gaseous ReO2Cl, name: chlorodioxorhenium; ωB97M-V//ωB97X-D3(BJ) (remark: not checked against measurements; spin-contaminated); anion vertical detachment energy: 2.78 eV
gaseous InMe3(thf), name: trimethyl(tetrahydrofuran)indium; B2GP-PLYP-D3(BJ)//ωB97X-D3(BJ) (remark: not checked against measurements; the ion is at best metastable); anion vertical detachment energy (the anion is in loosely held pieces): 1.10 eV
gaseous IrClBr3, name: tribromochloroiridium; ωB97M-V//ωB97X-D3(BJ) (remark: not checked against measurements); anion vertical detachment energy: 4.87 eV
gaseous OsBr, name: osmium monobromide; r2SCAN-D4//ωB97X-D3(BJ) (remark: not checked against measurements); anion vertical detachment energy: 2.34 eV
gaseous SiEt2Cl2, name: dichlorodiethylsilane; B2GP-PLYP-D3(BJ)//ωB97X-D3(BJ) (remark: not checked against measurements; the ion is at best metastable); anion vertical detachment energy: 2.12 eV
gaseous Co(SiH3)(CO), name: carbonyl(silyl)cobalt; ωB97M-V//ωB97X-D3(BJ) (remark: not checked against measurements; the double hybrid and the other functionals disagree; spin-contaminated); anion vertical detachment energy: 1.69 eV
gaseous CoCp(CO)(PH3), name: carbonyl(cyclopentadienyl)(phosphine)cobalt; r2SCAN-D4//ωB97X-D3(BJ) (remark: not checked against measurements); anion vertical detachment energy: 0.88 eV
gaseous RuOBr2, name: dibromooxoruthenium; CCSD(T)//ωB97X-D3(BJ) (remark: not checked against measurements); anion vertical detachment energy: 3.15 eV